Calculated properties

crystal	symmetry	case	method	lattice constant a [angstrom]	mass per unit volume [g/cm³]	average nearest-neighbour interatomic distance [angstrom]	shortest Li nearest-neighbour distance [angstrom]	d_max from Li to its first coordination shell [angstrom]	ΔV/V [%]
cubic LiCaAgAl	F-43m	at 7.5 GPa	DFT (PBEsol)	6.487	4.426	2.809	2.809	2.809	-11.53